methylated amorphous SiO2 with 2.8 Si-CH3/nm² and 1.4 OH/nm² (model of SiOCH), reaction C6H15Si* + H2 → C6H16Si + H* at a full inhibitor layer of butyl(dimethylamino)dimethylsilane (bound by SiMe2(nBu)(NMe2) + H* → SiC6H15* + C2H7N; 0.7 per nm²), 1.45 nm² cell
functional: optB88-vdW//r2SCAN+rVV10
remark: r2SCAN+rVV10 missed its lab check on layers' densities and losses; one patch of a glass that a learned potential made; the slab may have a lower form
E_a from the adsorbed state: 2.58 eV
ΔE‡ relative to the separated reactants: 2.52 eV
ΔE_rxn (separated reactants → adsorbed products): 1.10 eV
E(separated products) − E(separated reactants): 1.91 eV
by-product desorption energy: 0.81 eV

otherwise clean Si(001)-2×1, reaction SiHCl2* → SiHCl* + Cl* (decomposition of an adsorbed fragment; the group's Cl moves to a surface Si atom that is three or more bonds from its site, and its Si atom bonds to a surface Si atom that is two bonds from its site) at the two atoms of one dimer (Si-SiHCl2 and Si-H), 2.36 nm² cell
functional: RPBE//r2SCAN+rVV10
remark: r2SCAN+rVV10 missed its lab check on barriers; a state with two lone dangling bonds may have a lower, spin-polarized form
E_a from the start of the path: 0.74 eV
ΔE‡_rev: 1.17 eV
overall activation energy, largest rise from any state to a later one: 0.88 eV